formula  symmetry  case  functional  remark  result  experiment
cubic As1 Cu3 S4  P-43m, cubic  silicon incorporated on the copper sublattice (Si_{Cu}), 1-in-12 replacement  HISS  doubtful: the result may owe much to the strain of another method's geometry  density of states within about 0.4 eV of the Fermi level 0.180 states/eV per atom  -
rhombohedral ordered Mg₀.₂₅Hg₀.₇₅Se₀.₂₅Te₀.₇₅ (11-20) surface  R3m, rhombohedral  thickness t = 11.3 Å  MS-PBEl  -  electron affinity 4.4 eV  -
hexagonal Al1 Nb1 Ni2  P6₃/mmc, hexagonal  -  PET-OMat-S (machine-learned potential)  -  bulk modulus 174 GPa  -
rhombohedral Ga1 Sb3 Te4 Y8  R-3m, rhombohedral  neutral boron at an interstitial site (Bᵢ), 32 atoms per supercell, pure elements as reference  r2SCAN meta-GGA  -  formation energy 2.1 eV  -
tetragonal dicobalt boride  I4/mcm, tetragonal  nitrogen incorporated on the boron sublattice (N_{B}), 1-in-8 replacement  HSE06 hybrid DFT  doubtful: the cell isn't fully relaxed  substitution energy 1.8 eV  -
monoclinic As6 Sc5 Ti1  C2/m, monoclinic  neutral interstitial arsenic (Asᵢ), 36-atom supercell  r2SCAN+SOC  -  density of states within about 0.4 eV of the Fermi level 0.344 states/eV per atom  -
orthorhombic Cr1 F8 Mn2 Sr1  Cmmm, orthorhombic  -  SevenNet-l3i5 (machine-learned potential)  not the ground state  bulk modulus 65 GPa  -
trigonal ordered Ga₀.₅Al₀.₅As  P3m1, trigonal  neutral aluminum vacancy (V_{Al}) (site 3 of 3), 36 atoms per supercell, pure elements as reference  SevenNet-0 (machine-learned potential)  -  formation energy 2.6 eV  -
KMnF4  P21/c  (010) surface, 7.7 Å film  r2SCAN meta-GGA  -  ionization potential 5.8 eV  -
cubic Pt3 Rh1  Pm-3m, cubic  -  DFT (PBEsol)  -  formation energy 0.0 eV/atom  -
monoclinic As2 Fe1 O6 Sr2  C2/m, monoclinic  neutral strontium vacancy (V_{Sr}), 33-atom supercell  r2SCAN meta-GGA  -  net spin moment of the cell 14 μB; largest spin moment on one atom 4.018 μB  -
Ta5Nb2N7  P-6m2  -  PET-OMAD-S (machine-learned potential)  -  formation energy -1.4 eV/atom  -
orthorhombic Mg3 S2 Se1 (010) surface  Immm, orthorhombic  thickness t = 5.3 Å  r2SCAN meta-GGA  -  electron affinity 2.3 eV  -
trigonal As3 Ga5 In1 P3  P3m1, trigonal  lead incorporated on the indium sublattice (Pb_{In}), 1-in-4 replacement  r2SCAN meta-GGA  -  substitution energy 1.7 eV  -
tetragonal Ga1 Pt2 Sb1 Ti2 (110) surface  I-42d, tetragonal  thickness t = 10.7 Å  HSE12s  -  ionization potential 4.3 eV  -
tetragonal cobalt distannide  I4/mcm, tetragonal  -  BEEF-vdW  -  formation energy 0.0 eV/atom  -
tetragonal Co1 Pt1 (101) surface  I4₁/amd, tetragonal  thickness t = 10.0 Å  HSE06 hybrid DFT  -  theoretical band gap 0.0 eV  bulk Co1 Pt1 (phase not stated): band gap 0 eV (metallic, no gap)
PdCd  P4/mmm  neutral Cd-on-Pd antisite, 32-atom cell  r2SCAN meta-GGA  -  mean outward shift of the defect site's first shell of neighbours 0.029 Å; largest shift of a host atom 0.076 Å  -
NbNiCuAl  F-43m  (110) surface, 6.3 Å film  r2SCAN meta-GGA  -  density of states within about 0.2 eV of the Fermi level 0.604 states/eV per atom  -
Al2In2SbTe3  Imm2  -  r2SCAN meta-GGA  -  density of states within about 0.4 eV of the Fermi level 0.332 states/eV per atom  -
monoclinic Hf1 Mo1 Se10 Sn3  Cm, monoclinic  -  r2SCAN+rVV10  -  lattice constant a 23.23 Å; lattice constant b 3.710 Å; lattice constant c 8.990 Å; density 6.285 g/cm³; mean distance to the nearest neighbour 2.643 Å; β of the conventional cell 104.4 °  -
monoclinic tungsten diarsenide  C2/m, monoclinic  gold incorporated on the tungsten sublattice (Au_{W}), 1-in-12 replacement  rev-vdW-DF2  doubtful: it includes the strain energy of another functional's geometry  substitution energy 1.5 eV  -
La2PtPdP2  P-6m2  -  MGGAC  -  density of states within about 0.4 eV of the Fermi level 0.373 states/eV per atom  -
monoclinic ordered Si₀.₅Ge₀.₃₇₅Sn₀.₁₂₅  C2, monoclinic  lead incorporated on the tin sublattice (Pb_{Sn}), 1-in-6 replacement  PBE0+SOC  -  theoretical widest gap near the Fermi level 0.894 eV; theoretical gap between filled and empty levels 0.894 eV  -